| Crystal | System | Theory | Remark | Harmonic wavenumber [cm-1] |
|---|---|---|---|---|
| a-SiO2 with 4.1 surface OH sites per nm² | band of the antisymmetric C-H stretch of CH3 bonded to N (mixed with the symmetric C-H stretch of CH3 bonded to C; antisymmetric C-H stretch of CH2 bonded to C and N; the lower in wavenumber of 2 such; one mode per cell) at the reacting site after the step (O)2Hf(NEtMe)2* + H2O → (O)2Hf(NEtMe)(OH)* + HNEtMe (earlier: Hf(NEtMe)4 binds at O-H and loses NEtMe as HNEtMe, then the grafted group loses NEtMe as HNEtMe to another O-H), 1.5 nm² cell | PBEsol | such values missed their lab check in r2SCAN+rVV10; one small patch, and a learned potential made the glass; the product may have lower forms | 2945 |